Computed values

compound & space group & method & ΔH$_{f}$ [eV per atom] \\
\hline
Ta$_{3}$N$_{4}$ & I4/mmm & r2SCAN+rVV10 & -1.3 \\
LiLuTi2O6 & Pnma & r2SCAN & -3.3 \\
YMnNbO$_{6}$ & Cm & r2SCAN & -2.9 \\
Si$_{11}$As$_{4}$ & P-4m2 & r2SCAN & 0.0 \\